Calculated properties

Q: What does r²SCAN+rVV10 give for monoclinic As₃CuHgK₂Si in #6?
A: The magnetization M is 0.00 μ_B/atom.